Crystal	Space group	Case	Theory	CTE anisotropy Δα (max − min over a, b and c) between 300 K and 1200 K, from MD using a universal MLIP [10⁻⁶/K]
Al24OsRe23Si24	Amm2	temperature: 1200	PET-MAD	2.7
NiSi2	Fm-3m	temperature: 1200	PET-MAD	0.0